Calculated properties

At the DFT (PBEsol) level, Sn₄Ge₇Si (space group #156) shows a computed HOMO-LUMO energy gap ΔEHL of 0.000 eV.

At the HSE06+D3(BJ)-ATM level, the neutral Zr vacancy (VZr) in ZrRuO₄ (space group #65) (calculated in a cell of 24 atoms) (remark: doubtful: the moment doesn't fit the electron count, so bands are partly filled on this k-mesh) shows a computed HOMO-LUMO energy gap ΔEHL of 0.000 eV, a total spin moment ms of the cell of 1 Bohr magnetons and a maximum spin magnetic moment on a single atom of 1.521 Bohr magnetons.

According to PBE0, the neutral K vacancy (VK) in ordered KTa₀.₅Nb₀.₅O₃ (space group #123) (calculated in a cell of 30 atoms) has a computed HOMO-LUMO energy gap ΔEHL of 0.000 eV.

According to hybrid DFT (HSE06), a neutral F interstitial in Mo2Se3Te (space group P3m1) (24-atom cell) has a computed HOMO-LUMO energy gap ΔEHL of 0.359 eV, a total spin moment ms of the cell of 0.998 Bohr magnetons and a maximum spin magnetic moment on a single atom of 0.220 Bohr magnetons.

According to DFT (PBEsol), In₄Al₂As₃Sb₃ (space group #1) has a computed HOMO-LUMO energy gap ΔEHL of 0.000 eV.

According to HSE06@PBE, the neutral N self-interstitial (Nᵢ) in β-germanium(IV) nitride (calculated in a cell of 28 atoms) has a computed HOMO-LUMO energy gap ΔEHL of 1.982 eV, a total spin moment ms of the cell of 1 Bohr magnetons and a maximum spin magnetic moment on a single atom of 0.278 Bohr magnetons.

According to r2SCAN+D3(BJ), a Sn substitutional on Ga (SnGa) (site 1 of 4) in ordered GaTe₀.₂₅Se₀.₅S₀.₂₅ (space group #156) (25% Sn-doped) has a computed HOMO-LUMO energy gap ΔEHL of 0.000 eV.

According to LAK, ZrSiS (space group P4/nmm) has a computed HOMO-LUMO energy gap ΔEHL of 0.000 eV.

According to DFT (PBEsol), a Bi substitutional on S (BiS) in ordered PbS₀.₅Se₀.₅ (space group #166) (substituted fraction x = 1/7) has a computed HOMO-LUMO energy gap ΔEHL of 0.000 eV.

According to DFT (PBEsol), Y₂Sc₂AlN₅ (space group #160) has a computed HOMO-LUMO energy gap ΔEHL of 0.043 eV.

At the DFT (r2SCAN) level, a B substitutional on C (BC) (site 3 of 3) in ordered Sn₀.₂Si₀.₈C (space group #119) (20% B-doped) shows a computed HOMO-LUMO energy gap ΔEHL of 0.000 eV.

At the DFT (PBEsol) level, the neutral Ge vacancy (VGe) (site 3 of 6) in ordered Ge₀.₇₅Si₀.₂₅ (space group #156) (calculated in a cell of 32 atoms) (remark: doubtful: the moment doesn't fit the electron count, so bands are partly filled on this k-mesh) shows a computed HOMO-LUMO energy gap ΔEHL of 0.000 eV.

According to DFT (PBEsol), a Si substitutional on As (SiAs) (site 3 of 4) in ordered GaAs₀.₈Sb₀.₂ (space group #8) (substituted fraction x = 1/12) has a computed HOMO-LUMO energy gap ΔEHL of 0.000 eV and a computed largest energy gap near the Fermi level of 0.206 eV.

According to SCAN, a neutral Si vacancy (site 2 of 2) in Sr3CaSi8 (space group R32) (24-atom cell) has a computed HOMO-LUMO energy gap ΔEHL of 0.000 eV.

At the DFT-LDA level, the neutral In vacancy (VIn) (site 2 of 3) in ordered In₀.₆Ga₀.₄As (space group #8) (calculated in a cell of 30 atoms) shows a computed HOMO-LUMO energy gap ΔEHL of 0.000 eV.

According to DFT (PBE), a Ge substitutional on Ga (GeGa) in Al₂GaNP₂ (space group #156) (substituted fraction x = 1/4) has a computed HOMO-LUMO energy gap ΔEHL of 0.000 eV.

At the DFT (r2SCAN) level, a neutral P-on-In antisite (site 3 of 5) in In5PAs4 (space group Cm) (30-atom cell) shows a computed HOMO-LUMO energy gap ΔEHL of 0.000 eV.

At the DFT (PBEsol) level, a neutral S vacancy (next to 4 Hg) in Hg2Zn3S2Te3 (space group Cm) (30-atom cell) shows a computed HOMO-LUMO energy gap ΔEHL of 0.000 eV.

At the DFT (PBE) level, a neutral Ru-on-Os antisite defect (RuOs) in OsRuAl₄ (space group #12) (calculated in a cell of 36 atoms) shows a computed HOMO-LUMO energy gap ΔEHL of 0.000 eV.

At the r2SCAN+rVV10 level, a neutral Mo vacancy in 2H-MoS2 (space group P63/mmc) (24-atom cell) (remark: doubtful: the moment doesn't fit the electron count, so bands are partly filled on this k-mesh) shows a computed HOMO-LUMO energy gap ΔEHL of 0.000 eV.

At the PBE0 level, a H substitutional on O (HO) (site 5 of 7) in Na₂Mn₃O₇ (space group #2) (substituted fraction x = 1/14) shows a computed HOMO-LUMO energy gap ΔEHL of 2.498 eV, a total spin moment ms of the cell of 19 Bohr magnetons and a maximum spin magnetic moment on a single atom of 3.588 Bohr magnetons.

According to vdW-DF-C09, a F substitutional on O (FO) (next to 2 Cd, 2 Mg and 2 Zn) in ordered Mg₀.₅Cd₀.₂₅Zn₀.₂₅O (space group #65) (6.25% F-doped, under -2% (110) epitaxial strain) has a computed HOMO-LUMO energy gap ΔEHL of 0.000 eV.

According to HSEsol, a neutral Cu interstitial in SiO2 (space group P6322) (36-atom cell) has a computed HOMO-LUMO energy gap ΔEHL of 1.459 eV, a total spin moment ms of the cell of 1 Bohr magnetons and a maximum spin magnetic moment on a single atom of 0.416 Bohr magnetons.

At the DFT (r2SCAN) level, Ta2NiS5 (space group Cmcm) shows a computed HOMO-LUMO energy gap ΔEHL of 0.000 eV.

At the DFT (PBE) level, a neutral Zn-on-Ge antisite in ilmenite-type ZnGeO3 (space group R-3) (40-atom cell) (remark: doubtful) shows a computed HOMO-LUMO energy gap ΔEHL of 0.231 eV.

According to DFT-LDA, an Al substitutional on Zn (AlZn) (site 1 of 3) in Cd₃Zn₃S₅Te (space group #156) (substituted fraction x = 1/9) has a computed HOMO-LUMO energy gap ΔEHL of 0.000 eV.

At the DFT-LDA level, the neutral Sb vacancy (VSb) (site 1 of 5) in Ga₆AsSb₅ (space group #156) (calculated in a cell of 36 atoms) shows a computed HOMO-LUMO energy gap ΔEHL of 0.000 eV.

According to DFT (r2SCAN), Mn substituting for Ga (site 1 of 4) in InGa2N3 (space group P3m1) (1 in 12) has a computed HOMO-LUMO energy gap ΔEHL of 0.000 eV.

At the DFT-LDA level, a Zn substitutional on Si (Zn_Si) in VCoSi (space group #216) (substituted fraction x = 1/8) (remark: doubtful: the moment doesn't fit the electron count, so bands are partly filled on this k-mesh) shows a computed HOMO-LUMO energy gap ΔEHL of 0.000 eV.

According to PBEsol0, a Sn substitutional on As (SnAs) (site 3 of 3) in ordered AlP₀.₅As₀.₅ (space group #8) (8.33% Sn-doped) has a computed HOMO-LUMO energy gap ΔEHL of 1.306 eV and a maximum spin magnetic moment on a single atom of 0.236 Bohr magnetons.

At the DFT (PBEsol) level, the neutral As vacancy (VAs) (site 4 of 4) in ordered In₀.₈Al₀.₂As₀.₈Sb₀.₂ (space group #8) (calculated in a cell of 30 atoms) shows a computed HOMO-LUMO energy gap ΔEHL of 0.000 eV and a computed largest energy gap near the Fermi level of 0.280 eV.

At the non-SCC DFTB+LJ (tight binding) level, a substitutional Si dopant (SiC) in rhombohedral graphite (carbon) (substituted fraction x = 1/32) (remark: doubtful: the k-points may have missed a band edge, or a crossing of bands) shows a computed HOMO-LUMO energy gap ΔEHL of 0.150 eV.